## Zr$_3$ScY$_2$N$_6$ (C2/m)
PET-OMat-S (machine-learned potential) results
shear modulus (Hill average): 139.1 GPa
Young's modulus (Hill average): 337.8 GPa
Poisson's ratio (Hill average): 0.214
longitudinal speed of sound in a polycrystal: 7.801 km/s
transverse speed of sound in a polycrystal: 4.703 km/s
elastic Debye temperature: 662.3 K

## CoRuSc$_6$ (I4/mmm)
MACE-MPA-0 (machine-learned potential) results
shear modulus (Hill average): 30.30 GPa
Young's modulus (Hill average): 77.28 GPa
elastic constant C11: 102.5 GPa
elastic constant C12: 61.97 GPa
elastic constant C13: 43.26 GPa
elastic constant C33: 55.54 GPa

## Zr$_2$Cu$_4$TeS$_5$ (Cm)
PET-OMAD-S (machine-learned potential) results
shear modulus (Hill average): 23.18 GPa
Young's modulus (Hill average): 61.64 GPa
highest zone-centre vibration of the computed cell: 386.8 cm⁻¹
Poisson's ratio (Hill average): 0.329
longitudinal speed of sound in a polycrystal: 4.193 km/s
transverse speed of sound in a polycrystal: 2.115 km/s

## Ni$_5$Rh$_6$ (P$\bar{1}$)
MACE-MPA-0 (machine-learned potential) results
shear modulus (Hill average): 102.2 GPa
Young's modulus (Hill average): 267.2 GPa
Poisson's ratio (Hill average): 0.307
longitudinal speed of sound in a polycrystal: 5.874 km/s
transverse speed of sound in a polycrystal: 3.102 km/s
elastic Debye temperature: 439.8 K